Computed values

HSE06 run on zinc-blende GaP (space group F-43m), Mn on Ga's site, charge 0, spin 2, about C3v symmetry, nucleus: P with 4 Ga at 2.36 Å, 5.98 Å from the atom with the most spin, mean of 3 alike (remark: the isotropic part lacks core polarization) finished: isotropic ³¹P hyperfine coupling constant = 0.34 MHz, ³¹P anisotropic hyperfine coupling constant b (A∥ = a + 2b) = -2.75 MHz
HSE06 run on zinc-blende InP, P_In, charge +1, spin 1/2, about C3v symmetry, nucleus: P with 4 P at 2.28 to 2.61 Å, part of the defect, 2.61 Å from the atom with the most spin (remark: its structure isn't quite that of the measured centre; the isotropic part lacks core polarization) finished: isotropic ³¹P hyperfine coupling constant = 2339 MHz, ³¹P anisotropic hyperfine coupling constant b (A∥ = a + 2b) = 25.2 MHz